First-principles data

- Ba2V2Te2O11 [P21/m]: r2SCAN meta-GGA energy above hull 2 meV/atom, cohesive energy 5.24 eV/atom, density 4.83 g/cm³, formation energy with spin-orbit coupling -2.337 eV/atom
- ScHfZr4Ge4 [P4/m, #83]: r2SCAN meta-GGA field gradient Vzz (Ge) 7.22 ×10²¹ V/m², field gradient's asymmetry (Ge) 0.02, quadrupole coupling size (Ge) 34.2 MHz, highest NQR line (Ge) 5.70 MHz
- RuNb3(PO4)6 [R3, #146]: HSE06 hybrid DFT theoretical least direct gap 2.15 eV
- SrCaLa2Pt [P4/mmm, #123]: r2SCAN meta-GGA formation energy -0.48 eV per atom
- La2Mo2Ge2C [C2/m]: r2SCAN meta-GGA colour CIELAB (L*) 75, colour CIELAB (a*) 1, colour CIELAB (b*) 0.00, colour CIELAB (C*) 1
- Ca3MgZn3 [C2/m, #12]: r2SCAN meta-GGA width of hyperbolic range 0.00 eV, mean interband ε2 from 800 to 2500 nm 38
- CsCuMnSe3 [P21/m]: r2SCAN+rVV10 electrons per atom (filled shells, Se 4p) 4.8, band centre from the Fermi level (filled shells, Se 4p) -3.18 eV
- CsIn(CO3)2 [R-3, #148]: r2SCAN meta-GGA quadrupole coupling size (In) 34.7 MHz, highest NQR line (In) 5.78 MHz, field gradient Vzz (C) 3.00 ×10²¹ V/m², field gradient's asymmetry (C) 0.00, field gradient Vzz (O) 12.8 ×10²¹ V/m², field gradient's asymmetry (O) 0.98
- TiTeSe [P2/m, #10]: r2SCAN+rVV10 states at the Fermi level 0.30 per eV per atom
- YNiF6 [P-1, #2]: r2SCAN+U elastic constant (C45) -11.1 GPa, elastic constant (C46) 23.3 GPa, elastic constant (C56) -19.4 GPa
- ScHfZr2P4 [P2/m, #10]: r2SCAN meta-GGA colour CIELAB (L*) 66, colour CIELAB (a*) 1, colour CIELAB (b*) -3, colour CIELAB (C*) 3
- Cu2Ti3Sb(PO4)6 [R3, #146]: HSE06 hybrid DFT theoretical least direct gap 1.34 eV, theoretical band gap with spin-orbit coupling 1.30 eV